Computed values

A-lanthanum oxide, O–Zr defect pair (Oᵢ–Zr_La), charge +2, at a 6-fold site of O, C1 symmetry by HSE06 at r2SCAN's lattice -> O–O bond length at the defect 1.321 Å
cubic yttrium oxide, native O interstitial, charge +1, C1 symmetry by RPBE at r2SCAN's lattice -> O–O bond length at the defect 1.387 Å
ordered Hf₀.₅Zr₀.₅O₂ (Pc), O–W defect pair (Oᵢ–W_Hf), polar orthorhombic phase, Hf and Zr in alternate (001) planes, charge +2, at a 3-fold site of O, C1 symmetry by RPBE at r2SCAN's lattice -> O–O bond length at the defect 1.448 Å
alpha-alumina (R3̄c), O–La defect pair (Oᵢ–La_Al), charge 0, C1 symmetry by RPBE at r2SCAN's lattice -> O–O bond length at the defect 1.442 Å